Calculated properties

Crystal	Case	Functional	Remark	Result
interstitial H in amorphous Ga-Zn oxide (Ga:Zn = 2:1)	charge -1, with H bonded to Ga at 1.54 Å, and 2.80 Å from the nearest O	r²SCAN	a learned potential made the glass; this method's wavenumbers just missed their lab check	highest H vibrational frequency in the harmonic approximation 1980 cm⁻¹; Bader charge of H -0.36 e
Ru(0001)-p(2×2)-O (θ = 1/4, hcp sites)	Cl atom (bonded to 3 Ru of the surface; one of 2 alike) of reacted Cl2 (split into 2 × Cl (on Ru)), coverage 0.99 per nm²	PBEsol ΔSCF on r2SCAN+rVV10 geometries	not checked against measurements; other products may be lower	change in Cl 2p3/2 binding energy from that of Cl bonded to Cl in Cl2 vapour, after adding the surface's pre-adsorption work function -3.95 eV
aqueous-phase Si-N cleavage by HF + H3PO4 in Si(OH)3-NH2 (SiN cluster model)	3 further explicit waters, etchant at 1 mol/L, its parts already together, associative path	ωB97M-V/SMD//B3LYP-D4	this method missed its lab check	relative Gibbs energy of the pre-reactive complex (25 °C, separated reactants as zero) -6.7 kJ mol⁻¹; free energy of TS1 (Si–F formation with H transfer) relative to the isolated reactants at 25 °C 1.6 kJ mol⁻¹; Gibbs energy of the addition intermediate at 25 °C measured from the isolated reactants -47.9 kJ mol⁻¹; relative free energy of TS2 at 25 °C (Si-N cleavage, separated reactants taken as zero) -23.3 kJ mol⁻¹; ΔG of the product complex vs. separated reactants (25 °C) -79.8 kJ mol⁻¹
orthorhombic (Pca2_1) Hf0.5Zr0.5O2(001) ferroelectric capacitor with Pt(110) electrodes at zero bias	8 cation planes thick, ordered alloy, fcc Pt strained to fit the film, abrupt single-domain model, polarization counted from cubic fluorite	PBEsol with a finer k-mesh on r2SCAN+rVV10 geometries	the same calculation in HSE06 missed its lab check; the electrode is strained by up to 5.7%; an electrode reconstructed	electron Schottky barrier height with polarization pointing away from the interface 2.27 eV; electron barrier height for polarization directed toward the interface 2.73 eV; hole Schottky barrier height with polarization pointing away from the interface 1.77 eV; Schottky barrier for holes ΦBp (P toward the contact) 1.31 eV
an isolated pair of neutral F and Cd atoms	lowest electronic state found, relative to the separate atoms	scalar-relativistic MP2	not checked against measurements	interaction energy at a separation of 1.1 Å 41.03 eV; interaction energy at a separation of 1.2 Å 24.09 eV; interaction energy at a separation of 1.3 Å 13.30 eV; interaction energy at a separation of 1.4 Å 6.544 eV; interaction energy at a separation of 1.5 Å 2.394 eV; interaction energy at a separation of 1.6 Å -0.083 eV
gaseous isopropanol (iPrOH)	O atom (bonded to H and C), isolated molecule	r2SCAN+rVV10	-	O–H bond length 0.96 angstrom; O–C bond length 1.43 angstrom
second transition state in the aqueous cleavage of the Si-O bond of Si(OSiH3)2(CH3)-OSiH3 (a cluster model of a low-k organosilicate) by HF with HCl	3 further explicit waters, etchant at 1 mol/L, its parts already together, associative path; at this point: Si-O breaks	ωB97M-V/SMD//B3LYP-D4	-	Si(central)–O(leaving) Wiberg index 0.20; partial charge on the central Si from IAO population analysis 1.84 e; IAO atomic charge on the departing O atom -0.87 e
bare RuAl(110)	surface Ru atom (bonded to 6 Al and 4 Ru, and to Al of the adsorbate; level with the adsorbate-free surface's top heavy atom) beside intact adsorbed AlHMe2, coverage 1.00 per nm²	r2SCAN+rVV10	partly dissociated, with a bond stretched by over 18%; at best metastable, as a reacted form is lower	shortest Ru-Al bond distance 2.57 angstrom; maximum Ru–Al bond length 2.60 angstrom; shortest Ru–Ru bond 2.87 angstrom; maximum bond distance r_max(Ru–Ru) 3.10 angstrom; distance from surface Ru to the bonded Al atom of the adsorbate 2.70 angstrom
zinc blende AlN with Zn on 25% of the cation sites and Zr on 25% of the cation sites	stress-free, one quasi-random Al24Zn12Zr12N48 cell	DFT-LDA	the same calculation in HSE06 missed its lab check	computed band gap Eg (counting any defect levels) 1.36 eV
pristine (100) facet of Cu	ordered monolayer of the thiol C18H38S (R-SH → RS* + ½ H2, R = octadecyl), 4.51 molecules per nm², 2 per cell	optB88-vdW on rev-vdW-DF2 geometries	this kind of calculation missed its lab check; without the metal adatoms that real thiolates bind; such changes were mostly too negative; noisy by about 0.05 eV	overlayer-induced change in work function ΔW -1.84 eV
β-Si3N4(0001) with 6.0 NH2 and 6.0 NH per nm²	reaction N-TaCl4* + NH3 → N-TaCl3(NH2)* + HCl (co-reactant's ligand exchange; following N-H* + TaCl5 → N-TaCl4* + HCl; the grafted Ta is bonded to one N of the surface; one surface proton has also moved), 1.50 nm² cell	r2SCAN+rVV10	other bonds change too	change in the reaction energy on including ZPE, for separated reactants going to separated products -0.09 eV
Ga dangling bond back-bonded to three N atoms near the interface of SiO2 on the polar faces of Al0.25Ga0.75N	0.6 Å into the Al0.25Ga0.75N from interface 1, the metal face, (0001), of Al0.25Ga0.75N against SiO2, Fermi level at the VBM of Al0.25Ga0.75N, against H2 molecules	r²SCAN	one site in one model; not checked against measurements	E_f from the H-passivated site, q = +1 -1.33 eV; E_f from the H-passivated site, q = 0 1.05 eV; E_f from the H-passivated site, q = -1 4.17 eV